First-principles data

## BaSi6ON8 (Imm2), O vacancy
r²SCAN with HSE06 band edges results
remark: further charges may be stable
trap level Et − Ev (-/0): 4.68 eV
trap depth Ec − Et (-/0): 0.94 eV
trap level Et − Ev (2-/-): 4.92 eV
trap depth Ec − Et (2-/-): 0.71 eV

## double perovskite Sr2ScSbO6 (P2_1/c), V_Sc
r²SCAN with HSE06 band edges results
remark: further charges may be stable
zero-phonon energy for electron capture at a centre of charge -2: 4.18 eV
reorganization energy for electron capture by the q = -2 defect: 1.38 eV
⟨ħω⟩ (e⁻ capture, initial q = -2): 53 meV
lower bound on the Huang–Rhys factor S for electron capture in charge state -2: 25.9
classical barrier for electron capture by multiphonon emission at a center of charge -2: 1.43 eV
PL peak position for radiative electron capture by the -2 charge state: 2.81 eV

## BiInS3 (Pnma), N_S, 4c site (0.31, 0.25, 0.71)
r²SCAN+rVV10 with HSE06 band edges results
trap level Et − Ev (-/3+): 0.99 eV
trap depth Ec − Et (-/3+): 1.19 eV

## Lu2CoAl3(10-10) slab (P6_3/mmc), outermost layer Lu2Al, subsurface 2 Al
r2SCAN results
displacement of surface aluminum atoms away from the middle of the slab: 0.11 Å
displacement of surface lutetium atoms away from the middle of the slab: -0.01 Å

## quaternary Heusler CrFeCoGa(100) slab (F-43m), outermost layer CrGa, subsurface FeCo and, on the other side, outermost layer FeCo, subsurface CrGa
r2SCAN results
average surface energy: 2.32 J m⁻²
mean tensile surface stress averaged over in-plane directions: 2.0 N/m

## strontium tellurate (SrTeO4) (Pbcn), Li_Sr
r²SCAN with HSE06 band edges results
zero-phonon energy for electron capture at a centre of charge 0: 2.48 eV
reorganization energy for electron capture by the q = 0 defect: 1.45 eV
⟨ħω⟩ (e⁻ capture, initial q = 0): 55 meV
lower bound on the Huang–Rhys factor S for electron capture in charge state 0: 26.1
classical barrier for electron capture by multiphonon emission at a center of charge 0: 0.19 eV
PL peak position for radiative electron capture by the 0 charge state: 1.04 eV

## α-beryllium dichloride (Ibam), V_Cl, under the most favorable growth conditions for the defect
r²SCAN+rVV10 with HSE06 band edges results
formation energy E_f of the defect with charge +1 for a Fermi level at the top of the valence band: -1.97 eV
formation energy E_f of the defect with charge 0 for a Fermi level at the top of the valence band: 2.09 eV
formation energy E_f of the defect with charge -1 for a Fermi level at the top of the valence band: 7.95 eV

## Ba3InRu2O9 (P6_3/mmc), neutral V_In, In-rich conditions
r2SCAN results
E_f: 3.30 eV